We ran r2SCAN+rVV10 on KIn3Se3 [Pnnm] and found that its density is 5.26 g/cm3, its energy above the convex hull of competing phases is 2 meV/atom and its cohesive energy (E_coh) is 3.24 eV atom⁻¹.
When Sc₂AsTe [R-3m] is calculated with r²SCAN, the density is 5.29 g/cm3, the energy above the convex hull of competing phases is 40 meV/atom and the density of states at the Fermi level is 0.47 per eV per atom.
When SrYMgFeO₆ [Pc] is calculated with r2SCAN+U, the density is 5.23 g/cm3 and the energy above the convex hull of competing phases is 53 meV/atom.
When Zn2InPSe2 [Imm2] is calculated with r2SCAN+rVV10, the density is 5.11 g/cm3, the energy above the convex hull of competing phases is 34 meV/atom and the cohesive energy (E_coh) is 3.13 eV atom⁻¹.
When TiV₂O₇ [Pa-3] is calculated with r²SCAN, the density is 2.77 g/cm3, the energy above the convex hull of competing phases is -20 meV/atom and the cohesive energy (E_coh) is 6.14 eV atom⁻¹.
When SrAs2O6 [P-31m] is calculated with r²SCAN, the density is 4.93 g/cm3, the energy above the convex hull of competing phases is -93 meV/atom and the cohesive energy (E_coh) is 4.66 eV atom⁻¹.
When HfTaWB2 [P42/mnm] is calculated with r²SCAN, the density is 14.81 g/cm3, the energy above the convex hull of competing phases is 29 meV/atom, the cohesive energy (E_coh) is 7.63 eV atom⁻¹ and the density of states at the Fermi level is 0.22 per eV per atom.
When HgIn₂Te₂ [P2₁/m] is calculated with r2SCAN+rVV10, the density is 7.55 g/cm3, the energy above the convex hull of competing phases is 86 meV/atom, the cohesive energy (E_coh) is 2.47 eV atom⁻¹ and the density of states at the Fermi level is 0.35 per eV per atom.
We ran r²SCAN on CoBeP [Pnma] and found that its density is 5.57 g/cm3, its energy above the convex hull of competing phases is 173 meV/atom, its cohesive energy (E_coh) is 4.20 eV atom⁻¹ and its density of states at the Fermi level is 0.31 per eV per atom.
When MoRhSi₂ [P2₁] is calculated with r²SCAN, the density is 7.71 g/cm3, the energy above the convex hull of competing phases is 113 meV/atom, the cohesive energy (E_coh) is 5.61 eV atom⁻¹ and the density of states at the Fermi level is 0.66 per eV per atom.
We ran r2SCAN+rVV10 on CdZnS2 [I-42d] and found that its density is 4.57 g/cm3, its energy above the convex hull of competing phases is 6 meV/atom and its cohesive energy (E_coh) is 3.15 eV atom⁻¹.
We ran r2SCAN+rVV10 on TlBi [P2₁/m] and found that its density is 11.08 g/cm3, its cohesive energy (E_coh) is 2.45 eV atom⁻¹ and its density of states at the Fermi level is 0.497 per eV per atom.
When CuIn₅Te₈ [I-4m2] is calculated with r2SCAN+rVV10, the density is 5.78 g/cm3, the energy above the convex hull of competing phases is -4 meV/atom and the cohesive energy (E_coh) is 3.07 eV atom⁻¹.
When rock-salt VH is calculated with r²SCAN, the density is 5.69 g/cm3, the energy above the convex hull of competing phases is 84 meV/atom and the density of states at the Fermi level is 0.84 per eV per atom. Experiment gives VH (phase not stated) a density of 5.4 g/cm³.
When CsCuPTe₂Se [P2₁/c] is calculated with r²SCAN, the density is 4.78 g/cm3, the energy above the convex hull of competing phases is 16 meV/atom and the cohesive energy (E_coh) is 3.01 eV atom⁻¹.
When V₃BN [Cmcm] is calculated with r²SCAN, the density is 6.02 g/cm3, the energy above the convex hull of competing phases is 26 meV/atom, the cohesive energy (E_coh) is 6.00 eV atom⁻¹ and the density of states at the Fermi level is 0.48 per eV per atom.
We ran r2SCAN+U on CuZnVO₄ [R-3] and found that its density is 4.33 g/cm3 and its energy above the convex hull of competing phases is 20 meV/atom.
When Y₂Bi₂O₇ [P2₁] is calculated with r²SCAN, the density is 7.34 g/cm3, the energy above the convex hull of competing phases is 76 meV/atom and the cohesive energy (E_coh) is 5.29 eV atom⁻¹.
We ran r²SCAN on Er₂BiThO₄ [P4/mmm] and found that its density is 9.78 g/cm3, its energy above the convex hull of competing phases is 28 meV/atom and its density of states at the Fermi level is 0.07 per eV per atom.
We ran r²SCAN on V2CoB3 [Cmcm] and found that its density is 6.20 g/cm3, its energy above the convex hull of competing phases is 110 meV/atom, its cohesive energy (E_coh) is 6.05 eV atom⁻¹ and its density of states at the Fermi level is 0.55 per eV per atom.
We ran GGA-PBEsol on VNi2Ga2 [P-3m1] and found that its density is 7.62 g/cm3, its energy above the convex hull of competing phases is 172 meV/atom and its density of states at the Fermi level is 0.87 per eV per atom.
We ran r²SCAN on Pd₃SnO₈ [P2/m] and found that its density is 6.70 g/cm3, its energy above the convex hull of competing phases is 32 meV/atom and its cohesive energy (E_coh) is 3.96 eV atom⁻¹.
When ordered GeTe₀.₅Se₀.₅ [R3m] is calculated with rev-vdW-DF2, the density is 5.76 g/cm3 and the energy above the convex hull of competing phases is 12 meV/atom.
When CaTcRuGe2 [I-4m2] is calculated with r²SCAN, the density is 6.99 g/cm3, the energy above the convex hull of competing phases is 56 meV/atom, the cohesive energy (E_coh) is 4.90 eV atom⁻¹ and the density of states at the Fermi level is 0.52 per eV per atom.
When VRe2B [Cmcm] is calculated with r²SCAN, the density is 14.99 g/cm3, the energy above the convex hull of competing phases is 58 meV/atom, the cohesive energy (E_coh) is 6.90 eV atom⁻¹ and the density of states at the Fermi level is 0.31 per eV per atom.
When NaBeP [P4/nmm] is calculated with r2SCAN+rVV10, the density is 2.24 g/cm3, the energy above the convex hull of competing phases is 20 meV/atom and the cohesive energy (E_coh) is 3.42 eV atom⁻¹.
When BeCd₂ZnAs₈ [C222] is calculated with r2SCAN+rVV10, the density is 5.64 g/cm3, the energy above the convex hull of competing phases is 70 meV/atom and the cohesive energy (E_coh) is 2.83 eV atom⁻¹.
When Tl₄PbO₃ [Cm] is calculated with rev-vdW-DF2, the density is 9.98 g/cm3 and the energy above the convex hull of competing phases is 39 meV/atom.
We ran r2SCAN+rVV10 on BeAl2Se4 [P-42m] and found that its density is 4.09 g/cm3, its energy above the convex hull of competing phases is 10 meV/atom and its cohesive energy (E_coh) is 4.15 eV atom⁻¹.
We ran r²SCAN on MgAuGa [Pnma] and found that its density is 8.94 g/cm3, its energy above the convex hull of competing phases is -30 meV/atom, its cohesive energy (E_coh) is 3.10 eV atom⁻¹ and its density of states at the Fermi level is 0.30 per eV per atom.
When NH₄In₈(PH₄)I₁₀ [Pm] is calculated with r2SCAN+rVV10, the density is 4.79 g/cm3, the energy above the convex hull of competing phases is 39 meV/atom and the cohesive energy (E_coh) is 2.65 eV atom⁻¹.
We ran r2SCAN+rVV10 on ScGeSe3 [P-31m] and found that its density is 4.71 g/cm3, its energy above the convex hull of competing phases is 16 meV/atom and its cohesive energy (E_coh) is 4.39 eV atom⁻¹.